DFT results

Formula  Space group  Theory  Result
K4NpPu3S8  R-3m  r²SCAN+rVV10  distance between the nearest plutonium and sulfur atoms 2.81 Å; distance between the nearest neptunium and sulfur atoms 2.82 Å; distance between the nearest potassium and sulfur atoms 3.19 Å
cubic SiSnV<sub>6</sub>  Pm-3  DFT-r2SCAN  distance between nearest vanadium atoms 2.24 Å; distance between the nearest vanadium and silicon atoms 2.65 Å; distance between the nearest vanadium and tin atoms 2.73 Å
orthorhombic AuCrInTe<sub>3</sub>  Cmcm  r²SCAN+rVV10  distance between the nearest gold and tellurium atoms 2.63 Å; distance between the nearest chromium and tellurium atoms 2.74 Å; distance between the nearest gold and indium atoms 2.81 Å
hexagonal NiUZn  P-62m  DFT-r2SCAN  distance between the nearest nickel and zinc atoms 2.53 Å; distance between the nearest uranium and nickel atoms 2.80 Å
Ti2Zn5Sn  Pbam  DFT-r2SCAN  distance between nearest zinc atoms 2.67 Å; distance between the nearest titanium and zinc atoms 2.72 Å; distance between the nearest titanium and tin atoms 2.78 Å
orthorhombic O<sub>5</sub>VY<sub>2</sub>  P2<sub>1</sub>2<sub>1</sub>2<sub>1</sub>  r²SCAN+U  distance between the nearest vanadium and oxygen atoms 1.77 Å; distance between the nearest yttrium and oxygen atoms 2.20 Å
orthorhombic Na<sub>5</sub>O<sub>5</sub>V  Pbcm  DFT-r2SCAN  distance between the nearest vanadium and oxygen atoms 1.71 Å; distance between the nearest sodium and oxygen atoms 2.23 Å
monoclinic BNpO<sub>6</sub>Pb  C2  DFT-r2SCAN  distance between the nearest boron and oxygen atoms 1.47 Å; distance between the nearest neptunium and oxygen atoms 1.80 Å; distance between the nearest lead and oxygen atoms 2.46 Å
Sr3MnSn2O9  P-3m1  r²SCAN+U  distance between the nearest manganese and oxygen atoms 1.91 Å; distance between the nearest tin and oxygen atoms 2.01 Å; distance between the nearest strontium and oxygen atoms 2.77 Å
tetragonal Ru<sub>3</sub>Si<sub>5</sub>Sm<sub>2</sub>  P4/mnc  DFT-r2SCAN  distance between the nearest ruthenium and silicon atoms 2.41 Å; distance between the nearest samarium and silicon atoms 2.86 Å
hexagonal Cu<sub>6</sub>GeSn  P-6m2  DFT-r2SCAN  distance between nearest copper atoms 2.53 Å; distance between the nearest copper and germanium atoms 2.64 Å; distance between the nearest copper and tin atoms 2.68 Å
RbAgF4  I4/mcm  DFT-r2SCAN  distance between the nearest silver and fluorine atoms 1.92 Å; distance between the nearest rubidium and fluorine atoms 2.83 Å
Co19Ge12  P1  DFT-r2SCAN  distance between the nearest cobalt and germanium atoms 2.31 Å; distance between nearest cobalt atoms 2.40 Å
YTiGe4  Amm2  DFT-r2SCAN  distance between nearest germanium atoms 2.50 Å; distance between the nearest titanium and germanium atoms 2.74 Å; distance between the nearest yttrium and germanium atoms 2.90 Å
trigonal AuNi<sub>2</sub>Ti<sub>3</sub>  P-3m1  DFT-r2SCAN  distance between the nearest titanium and nickel atoms 2.48 Å; distance between the nearest titanium and gold atoms 2.71 Å
ScNi2In  P63/mmc  DFT-r2SCAN  distance between nearest nickel atoms 2.50 Å; distance between the nearest nickel and indium atoms 2.59 Å; distance between the nearest scandium and nickel atoms 2.69 Å